## monoclinic Sn16Cu47Co (Cm), dilute-limit Co incorporation
r²SCAN results
solution energy E_sol of the solute: 0.49 eV
dopant solution enthalpy ΔH_sol at the solid solubility limit: 0.49 eV
volume change per dopant atom: -0.9 Å3
vacancy–solute binding energy E_b: -0.02 eV

## tetragonal BeW2 (I4/mcm), nonmagnetic calculation
r²SCAN results
ρ_calc: 16.03 g/cc
cohesive energy E_c: 6.69 eV per atom
Fermi-level density of states: 0.305 per eV per atom

## (10-1) monoclinic NbCuTe2 surface (P21/m)
RPBE results
DFT-RPBE adsorption energy E_ads of N: 0.77 eV

## hR24-tungsten triboride, dilute-limit Tl incorporation
r²SCAN results
E_sol(Tl): 7.53 eV
Tl dissolution enthalpy under solute-saturated conditions: 7.53 eV
ΔV per Tl atom: 10.1 Å3

## (100) orthorhombic Au2Pd3Ba surface (Cmmm)
r²SCAN results
surface energy γ: 1.14 J m⁻²

## monoclinic SnZn7Cd16Se16S8 (Pm)
HSEsol results
computed energy gap: 1.18 eV

## tetragonal Al2Co3Mn (P4/mmm)
r²SCAN results
remark: the magnetic order is undecided
largest atom-resolved magnetic moment: 3.16 μ_B
μ_0M: 0.00 T
Fermi-level spin polarization magnitude: 0.00 %
FM stabilisation energy against the most favourable competing order: -4 meV per magnetic atom

## monoclinic Al24Ga7BiN32 (Cm)
HSE06 with spin-orbit coupling results
HSE06+SOC band gap: 2.63 eV
HSE06 spin-splitting energy ΔE at the VBM: 0.000 meV
linear spin-splitting coefficient at the valence band maximum (HSE06): 0.01 eV Å
Rashba contribution to the spin texture at the valence band edge (HSE06): 0.00 %
CB-edge spin splitting Δ_c from HSE06: 69 meV
HSE06 k-linear spin-splitting coefficient at the CBM: 0.67 eV Å

## orthorhombic ordered Ba0.5Ca0.5Ag (Pmma)
r²SCAN results
ρ_calc: 5.15 g/cc
ΔE vs. competing phases: 25 meV/atom
cohesive energy E_c: 2.73 eV per atom
Fermi-level density of states: 0.74 per eV per atom

## (011) orthorhombic Rh3Si4 surface (Pnma)
RPBE results
DFT-RPBE adsorption energy E_ads of H: -0.44 eV
RPBE E_ad(CO): -0.842 eV
energy of adsorption of H minus that of CO using the Hammer–Hansen–Nørskov revised PBE (RPBE) functional: 0.40 eV

## (01-12) rhombohedral Cr3AlMg2S8 surface (R-3m)
the study of adsorption in HSE06+D4 (starting from r²SCAN's structures) results
HSE06-D4 E_ad of C: 4.99 eV

## cubic Cu3CsTe3 (Pm-3n)
r²SCAN results
ρ_calc: 6.07 g/cc
ΔE vs. competing phases: -10 meV/atom
cohesive energy E_c: 3.16 eV per atom
Fermi-level density of states: 0.58 per eV per atom